Calculated properties

r2SCAN+rVV10 with HSE06 band edges gives the RuSb$_{2}$(110) (Pnnm)/InPO$_{4}$(001) (Cmcm) interface a valence band offset (RuSb$_{2}$ relative to InPO$_{4}$) of 1.85 eV and a conduction band offset (RuSb$_{2}$ relative to InPO$_{4}$) of -2.15 eV.

HSE06 + SOC gives In0.25Al0.75N/In0.125Al0.375Ga0.5N on GaN(0001) a computed bandgap of In$_{0.25}$Al$_{0.75}$N of 3.569 eV.

As measured, the interface of Si with ZrO2 has a valence band offset of 3.15 eV (in size, (001) face, face is that of the Si substrate). r2SCAN with dielectric-dependent hybrid r2SCAN band edges predicts that amorphous ZrO2 on Si(001) (remark: a learned potential made the glass; this method failed its lab check) has a valence band offset (Si relative to ZrO$_{2}$) of 3.56 eV and a CBM of ZrO$_{2}$ above the VBM of Si of 2.31 eV.

HSE06 + SOC gives Mg0.375Zn0.625O/Mg0.25Zn0.75O on GaN(0001) a conduction band offset (Mg$_{0.25}$Zn$_{0.75}$O relative to Mg$_{0.375}$Zn$_{0.625}$O) of -0.186 eV, a computed bandgap of Mg$_{0.375}$Zn$_{0.625}$O of 3.332 eV and a computed bandgap of Mg$_{0.25}$Zn$_{0.75}$O of 3.022 eV.